Computed values

According to r2SCAN+rVV10, Ag1 In1 S1 Te1 in I2<sub>1</sub>2<sub>1</sub>2<sub>1</sub> has a magnetization M of 0.00 μB/atom.

At the RPBE level, the Ru7 W1 (0001) surface in P-6m2 shows a RPBE ΔE<sub>ads</sub>(*H) of -0.55 eV, a RPBE E<sub>ad</sub>(CO) of -1.812 eV and a relative adsorption energy E<sub>ad</sub>(H) − E<sub>ad</sub>(CO) at the RPBE level of 1.26 eV.

According to r2SCAN, the As23 Ir8 Mn1 (011) surface in Pm has an E<sub>surf</sub> of 1.33 J/m².

At the r2SCAN level, In1 Y3 in Pm-3m shows a maximum on-site magnetic moment of 0.41 μ_B, a net magnetization of 0.18 T, an abs(P(E<sub>F</sub>)) of 56 % and a FM stabilisation energy against the most favourable competing order of 12 meV per magnetic atom.

At the r2SCAN level, rock-salt ScBi in Fm-3m shows a cell volume per atom of 27.1 Å³ per atom.

At the r2SCAN level, MgCoAl4 in Cmcm shows a magnetization M of 0.00 μB/atom.

At the r2SCAN+rVV10 level, Cu2HgSiTe3Se in Cm shows a modulus of rigidity of 24 GPa and an elastic modulus (E) of 63 GPa.

At the r2SCAN+rVV10 level, Ga1 O1 Sc3 in Pm-3m shows a crystallographic density D<sub>x</sub> of 4.53 g/cm^3, an energy above the convex hull of competing phases of -36 meV per atom, a cohesive energy (E<sub>coh</sub>) of 5.38 eV/atom and a density of states at the Fermi level of 0.57 per eV per atom.